crystal & space group & system & theory & calculated minimum direct band gap [eV] \\
\hline
CaSrSn2O6 & P4/mmm, No. 123 & at a pressure of 12 GPa & HSE06@PBE & 5.679 \\
alpha-NaOH & Cmcm & -1.5% uniaxial strain along [010] & HSE06@PBE & 4.625 \\